| crystal | functional | remark | charge-state transition level (2+/+) referenced to the VBM [eV] | charge-state transition level (2+/+) under the CBM [eV] | (+2/+1) charge transition level relative to the vacuum level [eV] |
|---|---|---|---|---|---|
| S-substitutional Te in freestanding ML 1T-HfS<sub>2</sub> | dielectric-dependent range-separated hybrid r²SCAN | one charge is never the lowest in HSE06 (negative U); a charge is only barely stable; such values missed their lab check | 0.49 | 2.56 | -7.00 |
| S-substitutional As in freestanding ML 1T-SnS<sub>2</sub> | r²SCAN+rVV10 with spin–orbit coupling | the same atoms are lower as another defect; such values missed their lab check | -0.28 | 2.24 | -7.39 |